DFT results

We ran RPA@r2SCAN on ordered Ta1.5Nb0.5Ru (space group Amm2) and found that its energy of mixing ΔE_mix (reference states: Ta2Ru and Nb2Ru, both in space group I4/mmm) is -6.976 meV per atom.
When Cr2GaInO8 (space group Imm2) (at the lattice parameters of Mo2InGaO8) is calculated with HSE06 (remark: doubtful), the calculated band gap is 0.81 eV.
We ran PBEsol on RbSnSb (space group R3m) and found that its elastic stiffness coefficient c33 is 39.81 GPa, its elastic stiffness coefficient c44 is 13.78 GPa, its Hill-averaged Poisson ratio is 0.246, its longitudinal wave velocity of the polycrystalline aggregate is 2.971 km/s, its transverse acoustic velocity vT in polycrystalline form is 1.724 km/s and its θD from elastic constants is 169.3 K.
We ran SCAN on RuTi2 (space group I4/mmm) and found that its mean density of states in a window of roughly ±0.2 eV centred on EF is 0.997 states/eV per atom and its avg. Fermi velocity vF is 3.087 10⁵ m/s.
When CMo2Si (space group P6_3/mmc) is calculated with PBEsol, the softest optical mode frequency at q = 0 (negative if unstable) is 82.73 cm-1.
We ran PET-OMat-S (machine-learned potential) on PdTa2 (space group I4/mcm) and found that its elastic stiffness coefficient c44 is 70.45 GPa, its Hill-averaged Poisson ratio is 0.350, its longitudinal wave velocity of the polycrystalline aggregate is 4.461 km/s, its transverse acoustic velocity vT in polycrystalline form is 2.145 km/s and its θD from elastic constants is 276.4 K.
We ran r2SCAN on AgPt2Zn (space group I-4m2) and found that its ΔEf is -0.20 eV/atom.
When Ca2GaIrRuSi (space group Pmm2) (under +6.75% shear between [010] and [100]) is calculated with HSE06, the mean density of states in a window of roughly ±0.2 eV centred on EF is 0.179 states/eV per atom, the E_strained − E_unstrained is 23.71 meV per atom and the shear stress τ is 5.386 GPa.
We ran MACE-MPA-0+D3(BJ) (machine-learned potential) on As2OSe2 (space group C2/m) and found that its volume is 21.1 Å^3/atom.
We ran PBEsol on AuCaGeZn2 (space group I4mm) and found that its softest optical mode frequency at q = 0 (negative if unstable) is 64.76 cm-1, its ρph(300 K) in the ab plane is 17.40 μΩ-cm, its e-ph resistivity at 300 K (I ∥ c) is 9.104 μΩ-cm, its total EPC strength λ is 0.386 and its electron mean free path at 300 K is 10.39 nm.
When HgCd5S2Te4 (space group P3m1) is calculated with PET-MAD-S 1.6 (machine-learned potential), the ΔEf is -0.55 eV/atom.
We ran PBEsol on InPtTiZn (space group F-43m) and found that its calculated band gap is 0.00 eV.
When ZnCdSSe (space group Cm) (-1% biaxial strain in the (001) plane) is calculated with r2SCAN, the softest optical mode frequency at q = 0 (negative if unstable) is 39.96 cm-1, the relative permittivity εr (electronic contribution, averaged over directions) is 5.891 and the orientationally averaged refractive index in the long-wavelength limit is 2.427.
We ran HSE06 on Br4LiNaRb2 (space group P4mm) and found that its ΔEf is -1.79 eV/atom.
When ordered Cd0.25Mg0.75O (space group Cmmm) is calculated with BEEF-vdW, the ΔEf is -2.30 eV/atom.
When CsI4KPd (space group Pmmm) is calculated with HISS, the mh* (harmonic average over directions) is 0.862 mₑ, the arithmetic mean of the Voigt and Reuss shear moduli is 4.37 GPa, the Young's modulus E in the Hill approximation is 11.15 GPa, the maximum zone-centre vibrational frequency of the computational cell is 213.0 cm-1, the Hill-averaged Poisson ratio is 0.276 and the longitudinal wave velocity of the polycrystalline aggregate is 1.897 km/s.